Simulation summary

Compound & Symmetry & Case & Theory & Remark & Result \\
\hline
bare Ru(0001) surface & - & reaction Hf(NMe2)4 → Hf(NMe2)3* + NMe2* (Hf(NMe2)4 = tetrakis(dimethylamido)hafnium) at a full inhibitor layer of acetic acid (bound by AcOH → C2H3O2* + ½ H2; 7.6 per nm²), cell footprint 1.57 nm², gas pressure set to 10 Pa & transition-state theory on optB88-vdW//r²SCAN+rVV10 & not checked against measurements; from a constrained structure, not a true saddle; the inhibitors move aside, over an unknown barrier; with estimated vibrations & log10 of the rate constant of the reaction from the adsorbed state in s⁻¹ (250 °C) -42.8 \\
cubic Laves phase Al$_2$La & Fd$\bar{3}$m & r²SCAN geometry & LAK + Boltzmann transport with a constant mean free path & not checked against measurements & transverse orbital magnetoresistance Δρ/ρ (averaged over three axes, with field times mean free path at 100 T nm) 1.8 %; transverse orbital magnetoresistance Δρ/ρ (averaged over three axes, with field times mean free path at 1000 T nm) 43 %; longitudinal orbital magnetoresistance Δρ/ρ (averaged over three axes, with field times mean free path at 100 T nm) 0.60 %; longitudinal orbital magnetoresistance Δρ/ρ (averaged over three axes, with field times mean free path at 1000 T nm) 14 % \\